DFT results

Task: estimate the r²SCAN result for Ba3CaMg4 (P4/mmm) (remark: metallic, and in good metals electrons carry most of the heat).
Answer: B/G ratio 1.53, longitudinal speed of sound 3.43 km/s, transverse acoustic velocity 2.03 km/s, v_m 2.25 km/s, Debye temperature T_D 197 K and theoretical minimum κ_L 0.36 W/(m·K)

Q: What does r2SCAN+U give for Ag1 Co1 O4 Pa1 (Imma, orthorhombic)?
A: The electron effective mass along the b axis is 0.96 m_e, the c-axis electron effective mass is 1.5 m_e and the electron effective mass along the a axis is 1.6 m_e.

Q: What does r2SCAN+U give for Mg1 Mn1 Ni1 O12 Ti4 Zn1 (P1, triclinic)?
A: The minimum Ti–O interatomic distance is 1.87 Å, the minimum Zn–O interatomic distance is 2.01 Å, the minimum Mg–O interatomic distance is 2.04 Å, the minimum Ni–O interatomic distance is 2.06 Å and the minimum Mn–O interatomic distance is 2.08 Å.

Q: What does r²SCAN give for F21 H3 Rb2 Ti4 (P-1, triclinic)?
A: The bandgap pressure coefficient α_P is -77.0 meV/GPa, the computed dE_g/d ln V is 0.85 eV, the computed slope of the minimum direct gap vs. ln(V/V_0) is 0.81 eV and the bulk modulus (K) is 11.1 GPa.

Q: What does r²SCAN give for Cd2 O6 Te1 Tl2 (C2/m, monoclinic)?
A: The energy spacing of the two uppermost valence bands is 0.50 eV.

Q: What does r2SCAN+rVV10 give for Ag1 La1 Pb1 Te3 (P21/m, monoclinic)?
A: The average Ag Bader charge is 0.06 e, the average Pb Bader charge is 0.81 e, the average La Bader charge is 1.71 e and the average Te Bader charge is -0.86 e.

Task: estimate the r²SCAN result for Bi2 F8 Rb1 (C2/m, monoclinic).
Answer: partial DOS of Bi 6s states at E_F per eV and Bi atom 0.38, partial DOS of Bi 6p states at E_F per eV and Bi atom 0.016 and partial DOS of F 2p states at E_F per eV and F atom 0.21

Q: What does r2SCAN+rVV10 shifted to the HSE06 gap give for Cl3 K1 Pd1 (C2/m, monoclinic)?
A: The n(0) is 1.79, the ε_inf is 3.19, the real refractive index (589 nm) is 1.84, the long-wavelength Δn is 0.332, the Δn at 589 nm is 0.386 and the Abbe number is 20.